Simulation summary

Crystal  System  Method  Remark  Result
unsupported (010) nanosheet comprising 6 cationic layers of orthorhombic Pca21-ZrO2  polar along c, each face carrying 1 × 2 Cl in place of 1 O per 27 Å²  r²SCAN+rVV10  not checked against measurements; the k-mesh can miss a band edge  two-surface average ionization energy (IE) 7.83 eV; EA (average of both surfaces) 4.61 eV; theoretical bandgap energy (counting any surface states) 3.22 eV
HfO2 (amorphous, 6.7 surface OH per nm²)  surface Hf atom (bonded to 6 O, and to Cl of the adsorbate; 3.3 Å below the adsorbate-free surface's top heavy atom) beside intact adsorbed BCl3, θ = 0.84 nm⁻²  HSE06 ΔSCF on r²SCAN+rVV10 geometries  its lab check passed, but had no case like this; one small patch, and a learned potential made the glass; its calibration, in a metal, may not carry over; a bond of the surface opens; less sure for a transition metal in a compound  Hf 4f7/2 XPS peak position on a binding-energy scale zeroed at the adsorbate-free surface's vacuum level and calibrated with one measured line 20.89 eV
Si(100)-(2×1), with one H on each dimer atom  reaction Si-H* + BCl3 → Si-Cl* + BHCl2, 1.18 nm² cell, gas at 10 Pa  transition-state theory on HSE06-D3(BJ)//r²SCAN+rVV10  r2SCAN+rVV10 missed its lab check on sticking probabilities  log10 of the site-normalised net rate (s⁻¹) at 150 °C, parallel reactions not considered -3.1; log10 of the site-normalised net rate (s⁻¹) at 250 °C, parallel reactions not considered -2.4; log10 of the site-normalised net rate (s⁻¹) at 350 °C, parallel reactions not considered -2.0; log10 of the site-normalised net rate (s⁻¹) at 450 °C, parallel reactions not considered -1.6
Hf(NMe2)4 adsorbed on bare NiSi(010), in the setting Pnma, whose b is the shortest axis  molecular adsorbate, areal density 0.44 nm⁻²  r²SCAN+rVV10  partly dissociated, with a bond stretched by over 18%; the thin slab distorts; the surface is metastable, as it has a lower form  adsorbate net charge from Bader analysis -0.34 e; work function change upon adsorption -0.96 eV